Computed values

transition-state theory on HSE06-D3(BJ)//r2SCAN+rVV10 run on OH-terminated amorphous SiO₂ (4.1 OH nm⁻²), tetraisopropoxohafnium adsorbed on a full inhibitor layer of (dimethylamino)trimethylsilane (bound by SiMe3(NMe2) + H* → SiC3H9* + C2H7N; 2.8 per nm²), in-plane cell area 1.45 nm², pressure of the gas 10 Pa (remark: not checked against measurements; one patch of a glass that a learned potential made; the slab has a lower form; with estimated vibrations) finished: log10 of the equilibrium fractional coverage by the intact molecule, ignoring reactions (250 °C) = -8.1
transition-state theory on optB88-vdW//r2SCAN+rVV10 run on a-Si₃N₄ surface bearing 4.3 NH₂ groups and 4.3 NH groups per nm², H2O adsorbed on a full inhibitor layer of trichloro(propyl)silane (bound by Si(nPr)Cl3 + H* → SiC3H7Cl2* + HCl; 2.6 per nm²), in-plane cell area 1.16 nm², pressure of the gas 10 Pa (remark: r2SCAN+rVV10 missed its lab check on layers' densities and losses; one patch of a glass that a learned potential made; the slab has a lower form) finished: log10 of the equilibrium fractional coverage by the intact molecule, ignoring reactions (250 °C) = -7.9
transition-state theory on optB88-vdW//r2SCAN+rVV10 run on clean Ru(0001), (cyclopentadienyl)tris(dimethylamido)hafnium adsorbed on a full inhibitor layer of 3-hexyne (bound by hexyne → C6H9* + ½ H2; 3.2 per nm²), less one molecule per cell,, in-plane cell area 1.57 nm², pressure of the gas 10 Pa (remark: not checked against measurements; with estimated vibrations) finished: log10 of the equilibrium fractional coverage by the intact molecule, ignoring reactions (250 °C) = -7.2
transition-state theory on rev-vdW-DF2//r2SCAN+rVV10 run on clean Cu(111), methoxo(methyl)bis(methylcyclopentadienyl)hafnium adsorbed on a full inhibitor layer of pyridine (bound by pyridine → C5H4N* + ½ H2; 4.7 per nm²), less one molecule per cell,, in-plane cell area 1.48 nm², pressure of the gas 10 Pa (remark: not checked against measurements; with estimated vibrations) finished: log10 of the equilibrium fractional coverage by the intact molecule, ignoring reactions (250 °C) = -7.8
transition-state theory on optB88-vdW//r2SCAN+rVV10 run on clean W(110), bis(cyclopentadienyl)dihydridomolybdenum adsorbed, in-plane cell area 1.13 nm², pressure of the gas 10 Pa (remark: not checked against measurements; the adsorbed molecule has a nearly broken bond) finished: log10 of the equilibrium fractional coverage by the intact molecule, ignoring reactions (250 °C) = 0.0